Computed values

We ran PBEsol on Hf6NiGe2 (P-62m) (+0.5% uniaxial strain along [0001]) and found that its calculated band gap Eg is 0.0 eV. When Zn2AgAu2Ca (P-3m1, No. 164) ((0001) in-plane biaxial strain of -3%) is calculated with r²SCAN+SOC, the density of states N(E) averaged over approximately EF ± 0.2 eV is 0.351 states/eV per atom, the strain energy Es is 19.66 meV/atom and the ⟨σ∥⟩ (tension positive) is -5.354 GPa. When Mn2Ni3Y (P6/mmm, No. 191) is calculated with r²SCAN, the density of states N(E) averaged over approximately EF ± 0.2 eV is 0.463 states/eV per atom, the spin polarisation of the electronic states near the Fermi level is -32.57 % and the maximum local spin moment is 3.612 μB. We ran TPSS on AlB2-type MgB2 (+3% [11-20] uniaxial strain) and found that its density of states N(E) averaged over approximately EF ± 0.2 eV is 0.236 states/eV per atom and its mean carrier speed at the Fermi energy is 8.189 10⁵ m/s.